Formula & Case & Functional & Remark & Result \\
\hline
La$_2$O$_3$ with an amorphous structure & reaction La-O + H2 → La-H + H-O of one molecule with one La-O bond, single reaction site chosen for low E$_{TS}$ and low E$_{product}$, 2.39 Å bond, first shell of attacked La: 6 O, of leaving O: 3 La, θ at O = 105° and 106° relative to the bond & transition-state theory on r2SCAN+rVV10 & not checked against measurements; a learned potential made the glass; the search is unsure in glasses with a metal; the attacked bond doesn't fully break; no tunnelling or back reaction & log10 of the rate constant in s⁻¹ (once the molecule is beside the bond, 400 °C) 12.0; log10 of the rate per bond in s⁻¹ (in equilibrium with the gas at 1 bar, 400 °C) 4.8; log10 of the rate constant in s⁻¹ (once the molecule is beside the bond, 900 °C) 12.2; log10 of the rate per bond in s⁻¹ (in equilibrium with the gas at 1 bar, 900 °C) 5.6 \\
outward diffusion of N at the stepped Rh(211) surface & 1.4 N atoms/nm², from its most stable site 2.15 to 4.3 Å deep to that up to 2.15 Å deep & RPBE + harmonic transition-state theory on rescaled rev-vdW-DF2 geometries and vibrations & the same calculation in rev-vdW-DF2 missed its lab check & log10 of the rate constant in s⁻¹ (200 °C) 1.4; log10 of the rate constant in s⁻¹ (300 °C) 3.4; log10 of the rate constant in s⁻¹ (400 °C) 4.8 \\
Ga$_2$O$_3$ with an amorphous structure & reaction Ga-O + H2S → Ga-SH + H-O of one molecule with one Ga-O bond, scission of a representative 2.01 Å bond, with 6 O around the attacked gallium and 3 Ga around the leaving oxygen, whose other bonds lie 107° and 131° from it & transition-state theory on r2SCAN+rVV10 & not checked against measurements; a learned potential made the glass; other bonds change too; may be several orders of magnitude too high; the search is unsure in glasses with a metal; no tunnelling or back reaction & log10 of the rate constant in s⁻¹ (once the molecule is beside the bond, 25 °C) 9.1; log10 of the rate per bond in s⁻¹ (in equilibrium with the gas at 1 bar, 25 °C) -41.9 \\
inward diffusive transport of fluorine at the stepped (211)-oriented Ir surface & most weakly bound atom of a 9.6 atoms/nm² F adlayer (7 per cell), the rest remaining adsorbed, from its most stable subsurface site within 2.15 Å of the surface to its most stable site at a depth of 2.15–4.3 Å & rev-vdW-DF2 + harmonic transition-state theory & not checked against measurements; metastable, as a structure with a displaced host atom lies over 1 eV lower; a lower minimum on the outer side makes the barrier from there higher; the saddle leads to a state with a displaced host atom & log10 of the rate constant in s⁻¹ (200 °C) 3.8; log10 of the rate constant in s⁻¹ (300 °C) 5.4; log10 of the rate constant in s⁻¹ (400 °C) 6.6 \\
Si$_{40}$O$_{40}$N$_{18}$C$_{10}$H$_{14}$ model of amorphous SiOCN with 11 at.% hydrogen & reaction Si-N + H2S → Si-SH + H-N of one molecule with one Si-N bond, one site selected as typical, initial bond length 1.74 Å, attacked Si linked to 2 O and 2 N, leaving-group N to 3 Si at 107° and 124° to the bond being broken & transition-state theory on r2SCAN+rVV10 & not checked against measurements; the glass is a bond-switching model; may be several orders of magnitude too high; rough, as the saddle's unstable mode wasn't resolved; no tunnelling or back reaction & log10 of the rate constant in s⁻¹ (once the molecule is beside the bond, 25 °C) -35.9; log10 of the rate per bond in s⁻¹ (in equilibrium with the gas at 1 bar, 25 °C) -35.9 \\